Calculated properties

compound	case	theory	remark	result
SiH3Br(a) → SiH3(a) + Br(a) on the Mo(110) facet	-	optB88-vdW//rev-vdW-DF2	the same calculation in rev-vdW-DF2 missed its lab check; the path may rise further; it probably has a faster way to split; only an estimate, as no saddle converged	activation energy from the adsorbed reactant 0.07 eV; transition-state energy relative to the gas-phase reactant -2.30 eV
SiF2I2(a) → SiF2I(a) + I(a) on Ti5Si3(0001)-Si/Ti	-	optB88-vdW//rev-vdW-DF2	the same calculation in rev-vdW-DF2 missed its lab check; the program warned about an electronic state; an adsorbate has partly split; it probably has a faster way to split	activation energy from the adsorbed reactant 0.14 eV
AlH2(acac)* → AlH(acac)* + H* over the Co(0001) slab	acac: acetylacetonate	r2SCAN+rVV10//rev-vdW-DF2	the same calculation in rev-vdW-DF2 missed its lab check	activation energy from the adsorbed reactant 0.02 eV; transition-state energy relative to the gas-phase reactant -1.99 eV
the reaction Zr(N(CH3)2)4* → Zr(CH3NCH2)(N(CH3)2)3* + H* on Al-terminated D023-ZrAl3(110)	-	r2SCAN+rVV10//rev-vdW-DF2	the same calculation in rev-vdW-DF2 missed its lab check; the barrier may be too low, as DFT didn't follow the whole path	activation energy from the adsorbed reactant 0.86 eV; transition-state energy relative to the gas-phase reactant -1.95 eV
dissociation of adsorbed SiHCl3 into adsorbed SiCl3 and H on the Br-covered, Si-terminated Mo3Si(110) surface (7.4 Br nm⁻²)	1.35 nm² surface supercell	optB88-vdW//rev-vdW-DF2	the same calculation in rev-vdW-DF2 missed its lab check on clean surfaces' barriers; the layer rearranges into a higher form than its reference, and a lower one may exist; DFT didn't follow the whole path	activation energy from the adsorbed reactant 1.43 eV; transition-state energy relative to the gas-phase reactant 0.99 eV
cleavage of CH2N* into CH2* and N* on Al/Cu-terminated η2-CuAl(001) (setting with b shortest and a longest)	-	r2SCAN+rVV10//rev-vdW-DF2	the same calculation in rev-vdW-DF2 missed its lab check; a structure isn't fully relaxed	activation energy from the adsorbed reactant 1.73 eV
SiH3N(CH3)2(ads) → SiH2N(CH3)2(ads) + H(ads) over Cp-precovered (1.9 per nm²) Ni/Si-terminated NiSi(111)	1.54 nm² surface supercell	RPBE//rev-vdW-DF2	an adsorbed state may be short-lived; the saddle has no imaginary mode on a rigid slab; the saddle is mainly another motion than the bond's breaking; the reactant is unbound in this method, so this means little	activation energy from the adsorbed reactant 0.17 eV
the reaction Ru(acac)3* → Ru(acac)2* + acac* on Al-terminated RuAl(100) precovered with 14.9 Al per nm²	1.61 nm² cell, acac: acetylacetonate	RPBE//rev-vdW-DF2	the layer is metastable	activation energy from the adsorbed reactant 0.11 eV; transition-state energy relative to the gas-phase reactant -0.68 eV
dissociation of adsorbed MoO2Cl2 into MoO2Cl* and Cl* on Si-terminated MoSi2(112) (tetragonal phase) bearing 4.0 N(CH3)2 per nm²	1.24 nm² surface supercell	RPBE//rev-vdW-DF2	the surface itself rearranges; it may split as it lands; the saddle has no imaginary mode on a rigid slab	activation energy from the adsorbed reactant 0.18 eV
reaction Co(iPr-amd)2* → Co(CH3CH(CH3)NC(CH3)NC(CH3)CH3)(iPr-amd)* + H* on Co/Si-terminated CoSi(100) precovered with 2.6 CH3 per nm²	1.56 nm² cell, iPr-amd: N,N'-diisopropylacetamidinate	rev-vdW-DF2	this method missed its lab check on clean surfaces' barriers; a bond is so stretched that an adsorbate may be little more than its pieces; the barrier may be far too high, as the path may not begin at the reactant's lowest pose	activation energy from the adsorbed reactant 1.00 eV
reaction Ru(chd)(CO)3* → Ru(chd)(CO)2* + CO* on Ru(0001) precovered with 3.8 CO per nm²	1.59 nm² cell, chd: 1,3-cyclohexadiene	r2SCAN+rVV10//rev-vdW-DF2	the same calculation in rev-vdW-DF2 missed its lab check on clean surfaces' barriers	activation energy from the adsorbed reactant 0.16 eV; transition-state energy relative to the gas-phase reactant -4.27 eV; transition-state energy relative to that on the clean surface, both referenced to the gas phase -0.11 eV
CH3CHNCH3(a) → CH3CNCH3(a) + H(a) on CoSi2(110)-Co/Si	-	RPBE//rev-vdW-DF2	-	activation energy from the adsorbed reactant 0.34 eV; transition-state energy relative to the gas-phase reactant -0.27 eV
the reaction SiHBr3* → SiBr3* + H* on Si-terminated ZrSi2(021) (axes c < a < b)	-	optB88-vdW//rev-vdW-DF2	the same calculation in rev-vdW-DF2 missed its lab check	activation energy from the adsorbed reactant 0.13 eV; transition-state energy relative to the gas-phase reactant -0.46 eV
reaction Al(C2H5)2(Cp)* → Al(C2H5)(Cp)* + C2H5* on Al/Cu-terminated θ-CuAl2(101)	-	RPBE//rev-vdW-DF2	-	activation energy from the adsorbed reactant 0.51 eV; transition-state energy relative to the gas-phase reactant 0.57 eV
splitting of surface-bound CH4 into surface-bound CH3 and H on the Al/Co-terminated (110) face of CoAl already carrying 6.6 Al(CH3) adsorbates per square nanometer	0.91 nm² surface supercell	rev-vdW-DF2	this method missed its lab check on clean surfaces' barriers; the barrier may be too high, as the path starts above the reactants' lowest state	activation energy from the adsorbed reactant 1.33 eV; transition-state energy relative to the gas-phase reactant 1.23 eV; transition-state energy relative to that on the clean surface, both referenced to the gas phase 0.75 eV
the reaction SiBr2I* → SiBrI* + Br* on Sc/Si-terminated ScSi(010) (axes c < a < b)	-	r2SCAN+rVV10//rev-vdW-DF2	the same calculation in rev-vdW-DF2 missed its lab check; further bonds break past the saddle	activation energy from the adsorbed reactant 0.06 eV